Calculated properties

formula & space group & theory & result \\
\hline
Cu2CdGeSe2S2 & No. 5 & DFT (r2SCAN) & theoretical energy gap 0.44 eV \\
2H-TaSe2 & No. 194 & r2SCAN+rVV10 shifted to the HSE06 gap & theoretical E_onset − E_g 0.10 eV; absorption threshold for vertical transitions at α = 10 μm⁻¹ 0.71 eV; direct contribution to the absorption coefficient at 589 nm 11 per μm; η_max of an ideal 0.5 μm thick solar cell (direct transitions only) 12.7 % \\
Tl2BiW3O12 & R-3m & DFT (r2SCAN) & product of resistivity and electron mean free path along the least favourable axis 178 ×10⁻¹⁶ Ω m²; current spin polarisation P 17 % \\
BaAgAu4Sn2 & No. 166 & DFT (r2SCAN) & lightness in the CIE L*a*b* color space 83; CIE 1976 a* coordinate 2; color parameter b* 5; CIELAB chroma C* 5 \\